| Compound | Symmetry | Functional | Formation energy [eV/atom] | measured |
|---|---|---|---|---|
| tetragonal FeAl<sub>3</sub> | P4<sub>2</sub>/mnm | r2SCAN+rVV10 | -0.19 | FeAl3 (C2/m): formation enthalpy = -27 kcal/mol (298 K) |
| orthorhombic Ti<sub>3</sub>ON | Imm2 | LDA | -2.14 | - |
| HoBiSe3 | R3m | r2SCAN+rVV10 | -1.28 | - |
| triclinic Co<sub>13</sub>Cu<sub>2</sub> | P-1 | r2SCAN | 0.06 | - |
| HfTi4N4 | C2/m | r2SCAN | -1.77 | - |
| monoclinic Dy<sub>5</sub>Si<sub>2</sub>BO<sub>13</sub> | P2<sub>1</sub>/m | r2SCAN | -3.61 | - |
| tetragonal Cu<sub>16</sub>NbP<sub>15</sub>N<sub>32</sub> | I-4 | HSE06 | -0.26 | - |
| wolframite-type FeWO<sub>4</sub> | - | r2SCAN | -2.05 | formation enthalpy = -1184 kJ/mol (298 K) |
| D023 Pd<sub>3</sub>In | - | r2SCAN | -0.50 | - |
| tetragonal LaMg<sub>8</sub>Al<sub>4</sub> | I4/mmm | r2SCAN | -0.12 | - |
| triclinic Ca<sub>7</sub>Nb<sub>8</sub>VF<sub>48</sub> | P-1 | r2SCAN | -3.57 | - |
| Ba2AlGe2 | Immm | r2SCAN | -0.54 | - |